DFT results

Within r²SCAN molecular dynamics, one impact of a neutral 50 eV Xe atom on adsorbate-free buckled-dimer Si(100)-p(2×2) surface (incident along the normal, on a line that passes 1.79 Å from Si at the top and 0.84 Å from Si 1.4 Å below the top, slab at 0 K, depths below the host's highest atom, negative above it) (remark: one trajectory, not a mean) is found to have a change in potential energy ΔU at t = 48.9 fs of 10.98 eV, a change in potential energy ΔU at t = 175 fs of 34.87 eV, a change in potential energy ΔU at t = 457 fs of 23.47 eV, a change in potential energy ΔU at t = 751 fs of 18.63 eV and a change in potential energy ΔU at t = 1045 fs of 13.71 eV.